{"compound": "single Ir adatom at an Ti-substituted B-type step of Ir(111), with every second edge atom replaced by Ti", "method": "transition-state theory on PBEsol with r²SCAN+rVV10's prefactor", "remark": "the same calculation in r2SCAN+rVV10 missed its lab check on barriers; the adatom is metastable, as it's lower once it enters or rearranges the surface; the added element's arrangement is assumed", "terrace diffusion hop rate per path at 25 °C [s⁻¹]": 250000, "terrace diffusion hop rate per path at 100 °C [s⁻¹]": 6.5e+06}
{"compound": "a single Ti adatom at a B step (with a triangular microfacet) of Pd(111)", "method": "transition-state theory on PBEsol", "remark": "the same calculation in r2SCAN+rVV10 missed its lab check on barriers; the adatom is metastable, as it's lower once it enters or rearranges the surface; the program warned about an electronic state", "terrace diffusion hop rate per path at 25 °C [s⁻¹]": 1.8e+10, "terrace diffusion hop rate per path at 100 °C [s⁻¹]": 5.4e+10, "terrace diffusion hop rate per path at 250 °C [s⁻¹]": 1.9e+11}
{"compound": "a single Pd adatom at a close-packed step of Ag(100)", "method": "transition-state theory on RPBE with r²SCAN+rVV10's prefactor", "remark": "the same calculation in r2SCAN+rVV10 missed its lab check on barriers", "terrace diffusion hop rate per path at 25 °C [s⁻¹]": 5.8, "terrace diffusion hop rate per path at 100 °C [s⁻¹]": 1300, "terrace diffusion hop rate per path at 250 °C [s⁻¹]": 630000, "terrace diffusion hop rate per path at 400 °C [s⁻¹]": 1.9e+07}
{"compound": "single Ta adatom at a close-packed step of V(110)", "method": "transition-state theory on PBEsol", "remark": "the same calculation in r2SCAN+rVV10 missed its lab check on barriers; the adatom is metastable, as it's lower once it enters or rearranges the surface", "terrace diffusion hop rate per path at 25 °C [s⁻¹]": 5.9e+08, "terrace diffusion hop rate per path at 100 °C [s⁻¹]": 2.8e+09, "terrace diffusion hop rate per path at 250 °C [s⁻¹]": 1.7e+10, "terrace diffusion hop rate per path at 400 °C [s⁻¹]": 4.5e+10}